Simulation summary

With DFT-r2SCAN, we obtain for orthorhombic YNiGe (space group Imm2) a calculated bandgap of 0.0 eV.
With the study of adsorption in HSE06 (starting from r2SCAN's structures), we obtain for the orthorhombic NbMoBC(010) surface (space group Cmcm) a HSE06 ΔE_ads(H) of 0.09 eV.
Calculations on Mg3GeN (space group Pm-3m) with DFT-r2SCAN (remark: the magnetic order is undecided) yield a net spin moment of 0.0 Bohr magnetons per atom.
With DFT-r2SCAN, we obtain for orthorhombic Y12MgCo35B24 (space group Cmmm) (remark: the magnetic order is undecided) a largest atomic magnetic moment of 0.79 Bohr magnetons, a μ_0M_s of 0.06 T and an absolute spin polarisation at the Fermi level of 11 %.
Calculations on monoclinic Co3SeS5 (space group P21) with DFT-r2SCAN yield a largest atomic magnetic moment of 1.18 Bohr magnetons, a μ_0M_s of 0.27 T, an absolute spin polarisation at the Fermi level of 100 % and an energetic preference for ferromagnetism over the lowest-lying alternative ordering of 34 meV per magnetic atom.
With DFT-r2SCAN, we obtain for orthorhombic K3GaSiO5 (space group Pna21) a G-modulus of 22 GPa and an elastic modulus (E) of 58 GPa.
Calculations on orthorhombic Nb3MoCrSiB2 (space group Fmm2) with DFT-r2SCAN yield a volumetric mass density of 7.63 g/cc, an energy relative to competing phases of 27 meV/atom, an energy of cohesion of 6.30 eV/atom and a total DOS at the Fermi energy of 0.40 per eV per atom.
Calculations on monoclinic Cs3AlO3 (space group C2/m) with DFT-r2SCAN yield a cell volume per atom of 23 A^3/atom.
Calculations on the monoclinic Bi2Mg3O6(OH)4(010) surface (space group Cm) with r2SCAN+rVV10 yield a surface formation energy of 1.1 J m-2.
Calculations on rhombohedral Hf2Ta4Al7 (space group R-3m) with DFT-r2SCAN yield a volumetric mass density of 9.68 g/cc, an energy relative to competing phases of 16 meV/atom, an energy of cohesion of 5.75 eV/atom and a total DOS at the Fermi energy of 0.57 per eV per atom.
With the study of adsorption in HSE06 (starting from r2SCAN+rVV10's structures), we obtain for the tetragonal CdIn2GeP4(100) surface (space group I-4) a HSE06 ΔE_ads(H) of -0.57 eV.
With DFT-r2SCAN, we obtain for the trigonal Fe7Co2(01-13) surface (space group P-3m1) a surface formation energy of 2.6 J m-2.
Calculations on orthorhombic Nb2O5 (space group Pnma) with DFT-HSE06 yield a calculated bandgap of 3.8 eV. In experiments on Nb2O5 (phase not stated), the band gap is 3.4 eV (approximate).
With DFT-r2SCAN, we obtain for the (11-20) surface of Be27PoS26 (space group R3m) an ionization potential (IP) of 6.0 eV.
With r2SCAN+rVV10, we obtain for BiSc8Te7 (space group P-6m2) (no spin) a volumetric mass density of 5.90 g/cc, an energy of cohesion of 4.64 eV/atom and a total DOS at the Fermi energy of 0.574 per eV per atom.
Calculations on the trigonal LuGeSe3(0001) surface (space group P-31c) with r2SCAN+rVV10 yield a surface formation energy of 0.1 J m-2.